{"formula": "monoclinic ZrO2(-111) hydroxylated to 4.5 bridging OH/nm²", "case": "reaction O-H* + Zr(NEt2)4 → O-Zr(NEt2)3* + HNEt2 (first ligand exchange), cell area 1.33 nm²", "xc": "HSE06-D3(BJ)//r2SCAN+rVV10", "remark": "not checked against measurements; includes a rearrangement of the surface", "pre-reaction adsorption energy (negative = energetically favorable) [eV]": -2.39}
{"formula": "Ir(C2H4)2Cp adsorbed on Ir(100)", "xc": "detailed balance with unit sticking on rev-vdW-DF2", "remark": "this method missed its lab check on binding energies", "log10 of the desorption rate constant in s⁻¹ at 200 °C": 0.5, "log10 of the desorption rate constant in s⁻¹ at 300 °C": 3.5, "log10 of the desorption rate constant in s⁻¹ at 400 °C": 5.5}
{"formula": "amorphous multicomponent oxide with In, Ga and Zn cations in a mole ratio of 3:1:1", "case": "O atom (bonded to 1 In and 3 Ga; 2.58 Å from the defect) at an O vacancy holding one H (charge +1; as H on metal; the missing O was bonded to 1 In and 2 Ga; nearest metals Ga at 1.9 Å, Ga at 2.2 Å, In at 2.8 Å, In at 3.4 Å and In at 3.5 Å)", "xc": "r2SCAN meta-GGA", "remark": "not checked against measurements; a learned potential made the glass; without the cell's charged background, about 0.2 eV higher per unit of positive charge; with the core hole its sign may differ", "initial-state O 1s core-level binding energy shift relative to the O average in the defect-free film [eV]": 0.00, "O 1s BE shift (initial state only, same atom, defective minus pristine) [eV]": 0.14}
{"formula": "amorphous multicomponent oxide with In, Ga and Zn cations in a mole ratio of 2:1:2", "case": "O atom (bonded to 3 In and 1 Ga; 2.72 Å from the defect) at an O vacancy holding two H (charge 0; as two H on metals; the missing O was bonded to 1 In, 1 Ga and 1 Zn; nearest metals Ga at 1.7 Å, Zn at 2.1 Å, In at 2.2 Å, Zn at 3.4 Å and Ga at 3.5 Å)", "xc": "r2SCAN meta-GGA", "remark": "not checked against measurements; a learned potential made the glass; with the core hole its sign may differ", "initial-state O 1s core-level binding energy shift relative to the O average in the defect-free film [eV]": -0.08, "O 1s BE shift (initial state only, same atom, defective minus pristine) [eV]": -0.10}
{"formula": "oxygen vacancy in amorphous In–Ga–Zn–O (In:Ga:Zn = 1:1:2)", "case": "N = 162 atoms, sample 4", "xc": "HSE06 hybrid DFT", "remark": "a learned potential made the glass; not checked against measurements; corrected for the glass's own relaxation", "percolation threshold energy for long-range hopping above the most stable site, charge state +2 [eV]": 1.23}
{"formula": "surface-hydroxylated α-Al2O3(0001) with bridge-bonded OH at an areal density of 15.3 nm⁻²", "case": "band of the symmetric C-H stretch of CH2 bonded to two C (one mode per cell) at the reacting site after the step O-H* + Si(nPr)Cl3 → O-Si(nPr)Cl2* + HCl, 1.4 nm² surface cell", "xc": "DFT (PBEsol)", "remark": "such values missed their lab check in r2SCAN+rVV10; the product may have lower forms", "harmonic vibrational wavenumber ν̃ [cm^-1]": 2958}
{"formula": "β-ZrF4(100) with one added ZrF4 unit", "case": "reaction Zr(en)* + 4 F* → ZrF4(en)(g) (en = ethylenediamine) at the added Zr atom (originally bonded to 6 F), 1.54 nm² supercell", "xc": "ωB97M-V//r2SCAN+rVV10", "remark": "not checked against measurements", "etch product desorption energy [eV]": 3.36}
{"formula": "bixbyite In2O3", "sg": "Ia-3", "case": "Hf on In's site next to Zn on In's site, charge +1, spin 1/2, on the In site with 6 O at a mean 2.19 Å and the In site with 6 O at a mean 2.19 Å, about C1 symmetry, nucleus: In with 6 O at 2.12 to 2.26 Å, 2.26 Å from the atom with the most spin", "xc": "HSE06 hybrid DFT", "remark": "a lower, rearranged state exists", "quadrupolar coupling constant C_Q of ¹¹⁵In [MHz]": 167, "EFG asymmetry (V_xx − V_yy)/V_zz": 0.60, "spin-up minus spin-down electron count in the atom's Voronoi cell [electrons]": -0.004, "site-projected net spin of s character (PAW sphere) [electrons]": -0.003, "l = 1 component of the spin population in the atom's PAW sphere [electrons]": -0.003, "d-projected spin magnetization within the atom's PAW sphere [electrons]": 0.001}
{"formula": "the reaction CH2CH* → CH2* + CH* on Hf/N-terminated HfN(100)", "xc": "harmonic transition-state theory on r2SCAN+rVV10//rev-vdW-DF2", "remark": "the same calculation in rev-vdW-DF2 missed its lab check on barriers", "log10 k_f(200 °C) in s⁻¹": -6.1, "log10 k_f(300 °C) in s⁻¹": -2.8, "log10 k_f(400 °C) in s⁻¹": -0.4, "log10 of the reverse rate constant in s⁻¹ at 300 °C, per site at unit coverages": 4.9}
{"formula": "Si(111)-(2×2) with adatoms and rest atoms and 5.9 HCl nm⁻² adsorbed on the initially clean surface", "case": "1.53 nm² supercell", "xc": "r2SCAN+rVV10", "remark": "a rebuilt layer, which a real surface needn't reach", "mean QTAIM (Bader) atomic charge of added H bonded to 1 Si [e]": -0.65, "mean length of the H-Si bonds formed by added H with Si coordination number 1 [Å]": 1.486}
{"formula": "α-cristobalite SiO2(101) with 4.9 single silanols per nm²", "case": "band of the torsion of OH bonded to Hf (one mode per cell) at the reacting site before the step Hf-O-H* + AlMe3 → Hf-O-AlMe2* + CH4 (earlier: HfCl4 binds at O-H and loses Cl as HCl, then H2O replaces the grafted group's Cl with OH, releasing HCl (three times)), 1.6 nm² cell", "xc": "DFT (PBEsol)", "remark": "not checked against measurements; less sure, as it couples to atoms that were held", "IR intensity per cell with the field normal to the surface [km/mol]": 14}
{"formula": "SiH2Cl adsorbed on Si-terminated CoSi2(111) precovered with 2.7 Me-amd per nm²", "case": "1.49 nm² cell, Me-amd: N,N'-dimethylacetamidinate", "xc": "rev-vdW-DF2", "remark": "this method missed its lab check on clean surfaces; the layer has a lower arrangement that the search missed; the clean surface's cell may differ in width", "E_ads − E_ads(clean surface), positive if weaker [eV]": -0.45}
{"formula": "β-Si3N4(0001) covered with NH2 (6.0 nm⁻²) and NH (6.0 nm⁻²)", "case": "band of the scissor of NH2 bonded to Ru and Si (one mode per cell) at the reacting site after the step Ru(chd)(CO)3 → Ru(chd)(CO)2* + CO (chd = 1,3-cyclohexadiene), 1.5 nm² surface cell", "xc": "r2SCAN+rVV10", "remark": "such values missed their lab check in r2SCAN+rVV10; the product may have lower forms", "harmonic vibrational wavenumber ν̃ [cm^-1]": 1587, "harmonic frequency with H replaced by D [cm^-1]": 1168}
{"formula": "monoclinic hafnia", "sg": "P2_1/c, monoclinic", "case": "S(O)–V(Hf) complex, charge -1, spin 1/2, on the O site with 3 Hf at a mean 2.08 Å, about C1 symmetry, nucleus: O with 3 Hf at 2.06 to 2.11 Å, 3.11 Å from the atom with the most spin", "xc": "r2SCAN on HSE06 geometries", "remark": "this charge is never the stable one", "¹⁷O NQCC [MHz]": 0.62, "spin-up minus spin-down electron count in the atom's Voronoi cell [electrons]": 0.041}
{"formula": "amorphous In-Zn oxide (In:Zn = 5:1)", "case": "In atom (bonded to 5 O; to 6 O without the defect; 2.54 Å from the defect) at an O vacancy (charge +2; the missing O was bonded to 2 In and 1 Zn; nearest metals Zn at 2.3 Å, In at 2.5 Å, In at 2.9 Å, Zn at 3.2 Å and In at 3.2 Å)", "xc": "r2SCAN meta-GGA", "remark": "not checked against measurements; a learned potential made the glass; without the cell's charged background, about 0.2 eV higher per unit of positive charge; with the core hole its sign may differ", "initial-state In 1s core-level binding energy shift relative to the In average in the defect-free film [eV]": 0.51, "In 1s BE shift (initial state only, same atom, defective minus pristine) [eV]": 0.53}
{"formula": "gallium arsenide", "sg": "F-43m, cubic", "case": "O interstitial at the As-core 90° Shockley partial dislocation, Burgers vector 1/6⟨112⟩, line along ⟨110⟩, glide plane (111), core structure: glide set, with the double-period reconstruction, one defect per 16.0 Å of line", "xc": "r2SCAN meta-GGA", "remark": "this method missed its lab check in Si", "defect–dislocation interaction energy at defect charge q = 0, with attraction counted as positive [eV]": 1.03, "defect–dislocation interaction energy at defect charge q = -2, with attraction counted as positive [eV]": 1.99}
{"formula": "CH3CH(CH3)NH2 adspecies on the Al termination of NiAl(100)", "xc": "RPBE//rev-vdW-DF2", "remark": "the same calculation in rev-vdW-DF2 missed its lab check", "ΔE_ads (negative for stable adsorption) [eV]": -0.82, "formation energy w.r.t. CH4(g) + NH3(g) + H2(g) [eV]": 1.74}
{"formula": "bare Re(0001)", "case": "ordered monolayer of the amine C6H7N (R-NH2 → RNH2*, R = phenyl), 3.81 molecules per nm², 2 per cell", "xc": "r2SCAN+rVV10 on rev-vdW-DF2 geometries", "remark": "this kind of calculation missed its lab check; such changes were mostly too negative; not every molecule is bonded to the surface; a ring has leant over, and binds through its carbons", "work function shift ΔΦ on coating [eV]": -2.19}
{"formula": "isolated slab with 6 metal-atom layers built from bulk ferroelectric Pca21 Hf0.5Zr0.5O2 in the (100) orientation", "case": "c-axis polarization, plane-by-plane Hf/Zr alternation, top and bottom each with 1 × (2 Cl in place of one O) per 26 Å² cell", "xc": "r2SCAN on r2SCAN+rVV10 geometries", "remark": "not checked against measurements; the bare film is only metastable", "E_sub per substitution of 2 Cl for one O on the pristine slab, using HCl and producing H2O (negative when energetically favoured) [eV]": -0.837}
{"formula": "additional Cl atom in a-Al60Ti40", "case": "in one cell, at the highest saddle of the easiest endless path, with nearby atoms Ti 2.26, Al 2.29, Ti 2.33, Ti 2.34 Å away, without zero-point energy", "xc": "RPBE on rescaled r2SCAN geometries", "remark": "not checked against measurements; for H in metallic glasses such barriers are mostly above the measured ones; a learned potential made the glass", "permeability activation energy E_Φ per atom referenced to Cl2(g) [eV]": 1.60}
{"formula": "clean (110) facet of RuAl", "case": "ordered monolayer of the phosphonic acid C6H6F9O3P (R-PO(OH)2 → RPO3H* + ½ H2, R = 1H,1H,2H,2H-perfluorohexyl), 1-molecule cell, 2.66 molecules/nm²", "xc": "optB88-vdW on rev-vdW-DF2 geometries", "remark": "this kind of calculation missed its lab check; r2SCAN+rVV10's magnetism here may be an artefact; such changes were mostly too negative; noisy by about 0.05 eV", "work function shift ΔΦ on coating [eV]": -0.02}
{"formula": "Si0.5Ge0.5(100)-(2×1) with one H on each dimer atom, then H replaced by Cl at 4.9 per nm²", "case": "recoil ejection of SiCl from the surface, outward momentum normal to the surface imparted to the entire SiCl moiety, attached via 3 Si–Ge bonds with its Si lying 2.03 Å beneath the topmost atom, 1.22 nm² simulation cell, 0 K", "xc": "r2SCAN molecular dynamics", "remark": "not checked against measurements", "estimated outward kinetic energy of the ejected SiCl after a recoil of 7.965 eV [eV]": 0.38, "estimated outward kinetic energy of the ejected SiCl after a recoil of 8.403 eV [eV]": 0.86}
{"formula": "magnesium oxide", "case": "Rh(Mg), total magnetic moment 0 μB for q = +1 and 1 μB for q = 0", "xc": "HSE06 hybrid DFT", "offset ΔQ of the potential energy curve minima for charge states +1 and 0 [amu^½ Å]": 1.55, "maximum atomic displacement between charge states +1 and 0 [Å]": 0.22}
{"formula": "amorphous multicomponent oxide with In, Ga and Zn cations in a mole ratio of 3:2:1", "case": "In atom (bonded to 4 O; to 5 O without the defect; 3.27 Å from the defect) at an O vacancy holding two H (charge +2; as one H on metal and a hydroxyl; the missing O was bonded to 2 In and 1 Ga; nearest metals In at 2.0 Å, In at 2.1 Å, Ga at 2.8 Å, Ga at 3.0 Å and Ga at 3.4 Å)", "xc": "r2SCAN meta-GGA", "remark": "such values missed their lab check, which had only other elements; a learned potential made the glass", "¹¹⁵In NQCC (C_Q) [MHz]": -297, "electric-field-gradient (EFG) asymmetry η": 0.36}
{"formula": "4H-SiC", "sg": "P63mc", "case": "F on C's site next to Sc on Si's site, 4H polytype, charge -1, spin 1/2, on the hexagonal site of Si and the quasi-cubic site of C, about Cs symmetry, nucleus: Sc with 1 F at 2.02 Å and 3 C at 2.13 to 2.17 Å, part of the defect and with the most spin", "xc": "r2SCAN on HSE06 geometries", "remark": "not checked against measurements", "nuclear quadrupole coupling constant of ⁴⁵Sc [MHz]": 10.9}
{"formula": "a (110) superlattice of perovskite SrTiO3 and SrZrO3", "case": "3 and 1 cation planes in turn, stress-free, space group P21, pseudocubic axes a ≤ b", "xc": "DFT-LDA", "remark": "not checked against measurements; omits the quantum motion that keeps real SrTiO3 non-polar", "average Ti polar off-centering along a [Å]": 0.000, "polar displacement parallel to b averaged over titanium sites [Å]": 0.000, "average polar shift of Ti in the c direction [Å]": 0.105}
{"formula": "N2 on Rh(111) in the presence of preadsorbed EtCp (1.9 ligands/nm²)", "case": "supercell area of 1.57 nm²", "xc": "RPBE//rev-vdW-DF2", "remark": "the same calculation in rev-vdW-DF2 missed its lab check on clean surfaces; the clean surface's cell may differ in width", "E_ads − E_ads(clean surface), positive if weaker [eV]": 0.17}
{"formula": "CdTe", "sg": "F-43m", "case": "in biaxial tension in (111), equal strains in the plane, free along its normal", "xc": "r2SCAN meta-GGA", "remark": "past the first instability in r2SCAN", "strain energy at 16% biaxial strain [meV atom⁻¹]": 297.5, "strain energy at 18% biaxial strain [meV atom⁻¹]": 358.4, "strain energy at 20% biaxial strain [meV atom⁻¹]": 420.8, "strain energy at 22% biaxial strain [meV atom⁻¹]": 483.8, "strain energy at 24% biaxial strain [meV atom⁻¹]": 546.8, "strain energy at 26% biaxial strain [meV atom⁻¹]": 609.2}
{"formula": "a-Ga-Zn-O (cation ratio Ga:Zn = 5:1)", "case": "Ga atom (bonded to 4 O; 3.02 Å from the defect) at interstitial H (charge +1; as a hydroxyl; nearest metals Ga at 2.4 Å, Ga at 2.4 Å, Ga at 2.8 Å, Zn at 2.9 Å and Ga at 3.0 Å)", "xc": "LAK on r2SCAN geometries", "remark": "such values missed their lab check; a learned potential made the glass", "⁷¹Ga quadrupole coupling C_Q (eQV_zz/h) [MHz]": -9.1}
{"formula": "Si3N4 on the polar faces of GaN", "case": "N atom (bonded to 1 H at 1.02 Å and 3 Ga at 1.92 to 1.95 Å; 3.2 Å from the defect's centre; 1.0 Å into the GaN from the interface at the N face (000-1) of GaN) at a Si dangling bond (backed by three N) with added OH (charge 0; 1.4 Å into the amorphous Si3N4 from the interface at the N face (000-1) of GaN) in a stack", "xc": "PBEsol ΔSCF on HSE06 geometries", "remark": "atoms' shifts narrowly missed their lab check; one small model of the interface", "N 1s XPS chemical shift relative to the average binding energy inside defect-free GaN [eV]": 0.68, "nitrogen 1s chemical shift excluding final-state screening, referred to the average photoemission line inside the GaN without the defect [eV]": 0.09, "total N 1s BE shift minus its initial-state part (ref. mean line inside defect-free GaN) [eV]": 0.59}
{"formula": "diffusion of the pair of substitutional S and a vacancy on Ni sites along the coincidence interface of NiAl(110) with two sheets of graphene", "case": "matched at 9:20 surface cells, rotated by 30°, graphene strained by 0.8% and -1.2%", "xc": "rev-vdW-DF2", "remark": "the same calculation in r2SCAN missed its lab check; an idealized interface", "point-defect segregation energy from bulk NiAl (negative if exothermic) [eV]": -2.54}
{"formula": "CH3C(CH)CH2* → CH3C(CH)CH* + H*, Al/Cu-terminated θ-CuAl2(101)", "xc": "harmonic transition-state theory on rev-vdW-DF2", "remark": "this method missed its lab check on barriers; the surface itself rearranges", "log10 k_f(200 °C) in s⁻¹": 1.2, "log10 k_f(300 °C) in s⁻¹": 3.3, "log10 k_f(400 °C) in s⁻¹": 4.8, "log10 of the reverse rate constant in s⁻¹ at 300 °C, per site at unit coverages": 4.8}